Computed values

r2SCAN+rVV10 run on trigonal CsHf16C12Sb8 (space group P-3m1) finished: average surface energy of the equilibrium crystal shape = 0.54 J/m^2, largest {hkl} Wulff area fraction = 73 %, flatness of the minimum-surface-energy crystal shape = 5.91, particle elongation (Gibbs–Wulff construction) = 1, Wulff crystal sphericity = 0.56, nanoparticle formation energy (size 5 nm) = -0.788 eV/atom